Calculated properties

Calculations on Pt2V2S6TeSe [Cm, No. 8] with r²SCAN+D3(BJ) yield a ΔEf of -0.70 eV/atom.
With OFR2, we obtain for Ga2CaAs2O7 [R32, No. 155] a ΔEf of -1.85 eV/atom.
Calculations on Al3Ga2Y2As7 [R3m, No. 160] with SCAN+rVV10 (remark: doubtful: it includes the strain energy of another functional's geometry) yield a ΔEf of -0.60 eV/atom.
Calculations on CaScZn4 [Pmmm] with PET-OMat-S (machine-learned potential) yield a ΔEf of -0.30 eV/atom.
With vdW-DF3-opt1, we obtain for Hg3Zn2STe4 [Cm] (remark: doubtful: it includes the strain energy of another functional's geometry) a ΔEf of -0.23 eV/atom.
Calculations on BaNaOH [P4/nmm, No. 129] with SevenNet-l3i5 (machine-learned potential) yield a ΔEf of -1.27 eV/atom.
Calculations on Ga7PSb6 [I-4m2, No. 119] with DFT-LDA (remark: doubtful: it includes the strain energy of another functional's geometry) yield a ΔEf of -0.13 eV/atom.
Calculations on CuCo2Hf [P4/mmm, No. 123] with DFT (PBEsol) yield a ΔEf of -0.22 eV/atom.